DFT results

Within PBEsol, Sn substituting for Si in Fe5Si in Cmmm (1 in 6) is found to have a density of states N(E) averaged over approximately EF ± 0.4 eV of 0.948 states/eV per atom, a spin polarization P close to the Fermi level of 17.98 %, a total spin moment per cell of 53.6 μB and a maximum spin magnetic moment on a single atom of 2.283 μB.
Experiment gives undoped AgGaSe2 (I-42d) a band gap of 1.83 eV. Au_Ga in chalcopyrite AGSe (1 out of 8) was studied in HSE06, where its theoretical maximum gap around the Fermi energy equals 1.037 eV, its theoretical energy separation between the highest filled and lowest empty states equals 0.000 eV and its maximum spin magnetic moment on a single atom equals 0.000 μB.
Zn_Si in FeSi-type ruthenium monosilicide in P213 (1 out of 16) was studied in PBEsol, where its energy of substitution equals 1.61 eV.
Within HSE06, the (11-20) facet of PdNiF6 in R-3 (t_film = 7.4 Å) is found to have a valence band maximum below the vacuum level of 10.20 eV.